Calculated properties

[MACE-MPA-0 (machine-learned potential)] Rh2PtIn (space group No. 123), indium-site zinc, 1 in 8: substitutional energy = 0.33 eV
[r²SCAN] CoTl2GeO6 (space group No. 146), thallium-site tin (site 2 of 2), 1 in 8: substitutional energy = -2.15 eV
[mBEEF] MnAl12 (space group No. 204), manganese-site silver, 1 in 4 (remark: doubtful: it includes the strain energy of another functional's geometry): substitutional energy = 1.46 eV
[r2SCAN+SOC] Sr3Au3Al2 (space group No. 11), gold-site copper (8-fold site), 1 in 12 (remark: doubtful: it includes the strain energy of another functional's geometry): substitutional energy = 1.74 eV
[HSE] TbNiBC (space group P4/nmm), Pd substituting for Ni, 1 in 8 (remark: doubtful: it includes the strain energy of another functional's geometry): substitutional energy = -0.31 eV
[MACE-MPA-0 (machine-learned potential)] Ti3Co2Cu3 (space group No. 189), copper-site palladium, 1 in 9: substitutional energy = -0.82 eV
[GGA-PBEsol] Nb2TiSiC4 (space group No. 156), niobium-site vanadium (site 2 of 2), 1 in 8: substitutional energy = 0.07 eV
[GGA-PBEsol] MgCu2Zn10 (space group No. 2), copper-site cobalt (site 2 of 2), 1 in 4: substitutional energy = -0.06 eV
[r²SCAN] NbVMo6 (space group No. 123), molybdenum-site tungsten (site 2 of 3), 1 in 24: substitutional energy = -0.06 eV
[r2SCAN+SOC] BaTaRuAs2 (space group No. 119), arsenic-site germanium, 1 in 10 (remark: doubtful: it includes the strain energy of another functional's geometry): substitutional energy = 0.81 eV
[r²SCAN] Nb2CSb (space group No. 166), antimony-site tin, 1 in 13 (remark: doubtful): substitutional energy = 0.12 eV
[LDA] LuAlO3 (space group No. 74), aluminum-site cadmium, 1 in 8 (remark: doubtful: it includes the strain energy of another functional's geometry): substitutional energy = 8.95 eV
[r²SCAN] ordered Sn0.6Ge0.4 (space group No. 5), tin-site indium (site 1 of 6), 1 in 18: substitutional energy = 0.15 eV
[HSE] K2WO3S (space group No. 2), sulfur-site phosphorus, 1 in 4: substitutional energy = 2.94 eV
[r²SCAN] Ba2CuO3 (space group No. 71), barium-site yttrium, 1 in 10 (remark: doubtful: a missing or small moment may come from starting with too little spin, or none): substitutional energy = -2.01 eV
[r²SCAN] ordered Sn0.125Ge0.875 (space group No. 146), germanium-site arsenic (site 1 of 3), 1 in 28: substitutional energy = -0.03 eV
[SCAN+rVV10] BaPd2Al3 (space group No. 191), palladium-site copper, 1 in 12 (remark: doubtful: it includes the strain energy of another functional's geometry): substitutional energy = 1.24 eV
[HSE] WC-type HfS, sulfur-site bromine, 1 in 18 (remark: doubtful: it includes the strain energy of another functional's geometry): substitutional energy = 3.44 eV
[GGA-PBEsol] H3GaNF3 (space group No. 5), gallium-site aluminum, 1 in 6 (remark: doubtful: it relaxed to a cell whose proportions differ from the given one's by over 8%): substitutional energy = -3.33 eV
[HSE] RuCu3Al6 (space group No. 156), aluminum-site silicon (site 3 of 6), 1 in 24 (remark: doubtful: it includes the strain energy of another functional's geometry): substitutional energy = 0.36 eV
[GGA-PBEsol] ZrTiZn4 (space group F-43m), Li substituting for Zn, 1 in 16: substitutional energy = 0.61 eV
[MACE-MPA-0 (machine-learned potential)] Ca2IrSn8 (space group No. 123), calcium-site yttrium, 1 in 8: substitutional energy = -0.16 eV
[HSE] ScGa3Al3N7 (space group No. 8), aluminum-site germanium (site 2 of 3), 1 in 9: substitutional energy = 4.40 eV
[r²SCAN] BiB2O4F (space group No. 145), boron-site indium (next to 1 F and 3 O), 1 in 6: substitutional energy = 3.48 eV